First-principles data

alpha-Al2O3 in R-3c, Na on Al's site, charge 0, spin 1, about C1 symmetry, nucleus: Al with 6 O at 1.83 to 2.00 Å, 1.86 Å from the atom with the most spin, mean of 2 alike by HSE (remark: the isotropic part lacks core polarization) -> principal ²⁷Al hyperfine coupling of smallest magnitude -7.33 MHz, intermediate-magnitude principal value of the ²⁷Al hyperfine tensor -8.67 MHz, ²⁷Al principal hyperfine constant Aii (largest in magnitude) -9.00 MHz
clean W(110) surface, band of the antisymmetric deformation of CH3 bonded to Si and W (mixed with the umbrella of CH3 bonded to N; the higher in wavenumber of 2 such; 2 modes per cell) at the reacting site after the step SiMe3(NMe2) → SiMe3* + NMe2*, 1.1 nm² cell by r2SCAN+rVV10 (remark: such values missed their lab check in r2SCAN+rVV10; the product may have lower forms) -> harmonic vibrational frequency (intensity-weighted average) 1456 cm^-1, harmonic wavenumber after deuteration (H → D) 1054 cm^-1